DFT results

HCl/hydroxylated m-HfO2(001), θ(HCl) = 7.6 nm⁻², bridging OH before adsorption 7.6 nm⁻², lateral cell area of 1.05 nm²
functional: r2SCAN+rVV10
remark: from a provisional projection
pre-modification mean ICOHP of the back bonds to Hf that survive, at surface O that becomes bonded to 1 added H: -6.67 eV
final-state average ICOHP of the unbroken back bonds to Hf of surface O atoms having 1 added H neighbors: -4.40 eV